Simulation summary

Calculations on a neutral native oxygen interstitial in Na₂ZnGeO₄ in Pc (32-atom cell, from the pure elements) with r2SCAN yield a formation energy E_f of 1.5 eV.
With LDA, we obtain for a neutral Zr vacancy (site 2 of 2) in Zr4C2SbS in P-6m2 (32-atom cell) an electronic density of states near the Fermi level (within about 0.4 eV) of 0.382 states/eV per atom.